Simulation summary

HISS run on (001)-oriented orthorhombic Eu1 Ir1 Sn2 surface (Cmcm, #63), 7.5 Å film (remark: doubtful: it includes the strain energy of another functional's geometry) finished: surface formation energy = 1.06 J/m^2
r2SCAN+rVV10 run on monoclinic Cr1 H1 O2 (Cc, #9), neutral interstitial H, 32-atom cell (remark: doubtful: the cell isn't fully relaxed) finished: total spin moment per cell = 0.413 Bohr magnetons, largest local magnetic moment (spin contribution) = 2.805 Bohr magnetons